First-principles data

As in place of Si at the interface of SiO2 on Si(001), graded model (0.84×10¹⁴ per cm²) was studied in DFT (r2SCAN) (remark: a nearly equal site gives another shift; an idealized interface; this method failed its lab check), where its impurity energy at the interface relative to the Si interior equals -0.13 eV. Within hybrid DFT (HSE06), C in place of As at the interface of TiN(001) on In0.5Ga0.5As(001) (1.44×10¹⁴ per cm²) (remark: the reference site may not be converged; an idealized interface; the same calculation in r2SCAN failed its lab check on Si and Ge) is found to have a ΔE$_{seg}$ (In$_{0.5}$Ga$_{0.5}$As bulk → interface) of -0.81 eV. Within DFT (r2SCAN), interstitial O at the type-A NiSi$_{2}$(111)/Si(111) interface (0.49×10¹⁴ per cm²) (remark: an idealized interface; this method failed its lab check) is found to have an impurity energy at the interface relative to the Si interior of 0.08 eV, a ΔE$_{seg}$ (NiSi$_{2}$ bulk → interface) of -1.41 eV and a Schottky barrier height change for electrons relative to the clean interface of 0.02 eV. Within DFT (r2SCAN), interstitial potassium at a graded SiO$_{2}$/Si(001) interface (1.69×10¹⁴ per cm²) (remark: a lone dopant may differ; an idealized interface; this method failed its lab check) is found to have an impurity energy at the interface relative to the Si interior of -5.68 eV. Within hybrid DFT (HSE06), substitutional S on the Ge/Si site at the NiSi$_{0.5}$Ge$_{0.5}$(10-1)/Si$_{0.5}$Ge$_{0.5}$(111) interface (1.88×10¹⁴ per cm²) (remark: another sort of site lies lower; an idealized interface; the same calculation in r2SCAN failed its lab check) is found to have a ΔE$_{seg}$ (Si$_{0.5}$Ge$_{0.5}$ bulk → interface) of -3.08 eV, a ΔE$_{seg}$ (NiSi$_{0.5}$Ge$_{0.5}$ bulk → interface) of -1.93 eV, an energy of partitioning from Si$_{0.5}$Ge$_{0.5}$ into NiSi$_{0.5}$Ge$_{0.5}$ of -1.16 eV and a Schottky barrier height change for electrons relative to the clean interface of -0.11 eV. P in place of N at the interface of Al0.25Ga0.75N on GaN(0001) (2.85×10¹⁴ per cm²) was studied in DFT (r2SCAN), where its ΔE$_{seg}$ (GaN bulk → interface) equals -0.02 eV, its ΔE$_{seg}$ (Al$_{0.25}$Ga$_{0.75}$N bulk → interface) equals -0.35 eV, its energy of partitioning from GaN into Al$_{0.25}$Ga$_{0.75}$N equals 0.33 eV and its change in the band discontinuities ΔE$_{v}$ and ΔE$_{c}$ (Al$_{0.25}$Ga$_{0.75}$N minus GaN) equals -0.19 eV. substitutional Zn on the Al or Ga site at the Al$_{0.25}$Ga$_{0.75}$N/GaN(0001) heterointerface (2.85×10¹⁴ per cm²) was studied in hybrid DFT (HSE06), where its ΔE$_{seg}$ (GaN bulk → interface) equals 0.00 eV, its ΔE$_{seg}$ (Al$_{0.25}$Ga$_{0.75}$N bulk → interface) equals -0.05 eV and its energy of partitioning from GaN into Al$_{0.25}$Ga$_{0.75}$N equals 0.05 eV. Within DFT (r2SCAN), substitutional Ge at the SiO$_{2}$/Si(110) interface, Si site, graded interface model (0.8×10¹⁴ per cm²) (remark: an idealized interface; this method failed its lab check) is found to have an impurity energy at the interface relative to the Si interior of -0.11 eV and an electron potential energy step due to the dopant, SiO$_{2}$ side minus Si side of -0.01 eV. B in place of Si at the interface of NiSi(101) on Si(111) (0.97×10¹⁴ per cm²) was studied in DFT (r2SCAN) (remark: an idealized interface; this method failed its lab check), where its impurity energy at the interface relative to the Si interior equals -0.71 eV and its ΔE$_{seg}$ (NiSi bulk → interface) equals -1.15 eV. Within hybrid DFT (HSE06), Ni_Ti at the C49-TiSi$_{2}$(021)/Si(110) interface (1.19×10¹⁴ per cm²) (remark: another sort of site lies lower; a nearly equal site gives another shift; the contact is strongly strained; an idealized interface; the same calculation in r2SCAN failed its lab check) is found to have a segregation energy from bulk C49-TiSi$_{2}$ of -1.19 eV. Within hybrid DFT (HSE06), Sn substituting for Al, Ga or In at the In$_{0.5}$Al$_{0.5}$P/In$_{0.5}$Ga$_{0.5}$P(001) interface (1.55×10¹⁴ per cm²) is found to have a ΔE$_{seg}$ (In$_{0.5}$Ga$_{0.5}$P bulk → interface) of 0.02 eV, a ΔE$_{seg}$ (In$_{0.5}$Al$_{0.5}$P bulk → interface) of 0.00 eV and an energy of partitioning from In$_{0.5}$Ga$_{0.5}$P into In$_{0.5}$Al$_{0.5}$P of 0.02 eV. Within hybrid DFT (HSE06), Co_Ti at the C49-TiSi$_{2}$(131)/Si(111) interface (1.3×10¹⁴ per cm²) (remark: another sort of site lies lower; a nearly equal site gives another shift; an idealized interface; the same calculation in r2SCAN failed its lab check) is found to have a segregation energy from bulk C49-TiSi$_{2}$ of -1.45 eV and a Schottky barrier height change for electrons relative to the clean interface of -0.15 eV. Within DFT (r2SCAN), In in place of Ge at the interface of GeO2 on Ge(001) (0.78×10¹⁴ per cm²) (remark: a nearly equal site gives another shift; an idealized interface; this method failed its lab check) is found to have an impurity energy at the interface relative to the Ge interior of -0.02 eV. Within DFT (r2SCAN), B in place of Ge or Si at the interface of CoSi2(001) on Si0.5Ge0.5(001) (1.62×10¹⁴ per cm²) (remark: another sort of site lies lower; the contact is strongly strained; an idealized interface; this method failed its lab check) is found to have a ΔE$_{seg}$ (Si$_{0.5}$Ge$_{0.5}$ bulk → interface) of -0.89 eV, a ΔE$_{seg}$ (CoSi$_{2}$ bulk → interface) of -1.85 eV and an energy of partitioning from Si$_{0.5}$Ge$_{0.5}$ into CoSi$_{2}$ of 0.96 eV. Within hybrid DFT (HSE06), the Si$_{0.5}$Ge$_{0.5}$/Si(110) heterojunction with Tl on an interfacial Ge or Si site (1.19×10¹⁴ per cm²) (remark: the alloy is an ordered stand-in) is found to have an impurity energy at the interface relative to the Si interior of -0.25 eV, a ΔE$_{seg}$ (Si$_{0.5}$Ge$_{0.5}$ bulk → interface) of 0.02 eV and a partition energy ΔE$_{part}$ (Si$_{0.5}$Ge$_{0.5}$ − Si) of -0.27 eV. Within DFT (r2SCAN), an interstitial chlorine atom at the interface of SiO$_{2}$ grown on (001)-oriented Si$_{0.75}$Ge$_{0.25}$ (1.66×10¹⁴ per cm²) (remark: another sort of site lies lower; a nearly equal site gives another shift; a lone dopant may differ; an idealized interface; this method failed its lab check) is found to have a ΔE$_{seg}$ (Si$_{0.75}$Ge$_{0.25}$ bulk → interface) of -2.16 eV.